elementary step BH₂OC(CH₃)(CHC(CH₃)(O))(ads) → acac(ads) + BH₂(ads) on the Ru(10-15) surface, acac: acetylacetonate / optB88-vdW//rev-vdW-DF2 (remark: the same calculation in rev-vdW-DF2 missed its lab check; a lower, chelated state may have been missed) / Ea from the adsorbed reactant: 0.75 eV
Si₃H₈* → SiH₃SiH₂* + SiH₃* on tetragonal WSi₂(112) (Si-terminated) with 14.5 Si/nm² preadsorbed, cell cross-section 1.24 nm^2 / r2SCAN+rVV10//rev-vdW-DF2 (remark: the same calculation in rev-vdW-DF2 missed its lab check on clean surfaces' barriers; the surface itself rearranges; the layer rearranges into a lower form than its reference; an adsorbed state may be short-lived; the search may have missed a lower arrangement of the layer) / Ea from the adsorbed reactant: 0.97 eV
step cyclo[C(CH₂CH₃)(SiI)CHCHCHCH]* → (C5H4Et)* + SiI* on Ni/Si-terminated NiSi(010) (axes b < a < c) / rev-vdW-DF2 (remark: this method missed its lab check) / Ea from the adsorbed reactant: 1.16 eV
N(CH₃)₂* dissociation to CH₃NCH₂* + H* over Si-precovered, Si-terminated NbSi₂(10-12) (13.7 adatoms/nm²), cell cross-section 1.53 nm^2 / r2SCAN+rVV10//rev-vdW-DF2 (remark: the same calculation in rev-vdW-DF2 missed its lab check on clean surfaces' barriers; the surface itself rearranges; the layer rearranges into a higher form than its reference, and a lower one may exist; the layer has a lower arrangement that the search missed) / Ea from the adsorbed reactant: 1.27 eV
Cl transfer from adsorbed SiCl₃CH₃ to the Mo/Si-terminated tetragonal MoSi₂(110) surface to give SiCl₂CH₃* and Cl* / r2SCAN+rVV10//rev-vdW-DF2 (remark: the same calculation in rev-vdW-DF2 missed its lab check; the saddle has no imaginary mode on a rigid slab) / Ea from the adsorbed reactant: 0.44 eV / transition-state level on the energy profile, with the gas-phase reactant as zero: -1.12 eV
the reaction HCN* → CH* + N* on Al-terminated NiAl(100) / rev-vdW-DF2 (remark: this method missed its lab check) / Ea from the adsorbed reactant: 1.35 eV / transition-state level on the energy profile, with the gas-phase reactant as zero: -1.10 eV
SiClI* → SiCl* + I* on the Si-terminated Mo₅Si₃(110) surface / optB88-vdW//rev-vdW-DF2 (remark: the same calculation in rev-vdW-DF2 missed its lab check) / Ea from the adsorbed reactant: 0.31 eV
Al(C₂H₅)₃* → Al(C₂H₅)₂* + C₂H₅* over Al₃Sc(111) terminated by Al and Sc, I precoverage 5.2 nm⁻², cell cross-section 1.16 nm^2 / r2SCAN+rVV10//rev-vdW-DF2 (remark: the same calculation in rev-vdW-DF2 missed its lab check on clean surfaces' barriers; the saddle has no imaginary mode on a rigid slab) / Ea from the adsorbed reactant: 0.44 eV
the reaction HCHO* → CH2* + O* on Rh(111) precovered with 1.3 hfac per nm², 1.57 nm² cell, hfac: hexafluoroacetylacetonate / rev-vdW-DF2 (remark: this method missed its lab check on clean surfaces' barriers) / Ea from the adsorbed reactant: 1.10 eV / transition-state energy relative to the separately adsorbed products: 1.32 eV
CH₃CH(CH₃)OH(ads) → CH₃CH(CH₃)O(ads) + H(ads) on MeCp-covered Ir(111) (1.9 MeCp/nm²), cell cross-section 1.61 nm^2 / rev-vdW-DF2 (remark: this method missed its lab check on clean surfaces' barriers) / Ea from the adsorbed reactant: 0.58 eV
Al(CH₃)₂Cl* dissociation to Al(CH₃)Cl* and CH₃* on Al–Rh-terminated RhAl(110) with an adlayer of 15.8 Al atoms nm⁻², cell cross-section 1.01 nm^2 / rev-vdW-DF2 (remark: this method missed its lab check on clean surfaces' barriers; the surface itself rearranges) / Ea from the adsorbed reactant: 0.02 eV / transition-state level on the energy profile, with the gas-phase reactant as zero: -1.29 eV / ΔΔE_TS (covered − clean, each vs. gas phase): 0.32 eV
reaction Ti(CH3CH(CH3)O)2N* → Ti(CH3CH(CH3)O)N* + CH3CH(CH3)O* on N/Ti-terminated TiN(100) / RPBE//rev-vdW-DF2 / Ea from the adsorbed reactant: 1.84 eV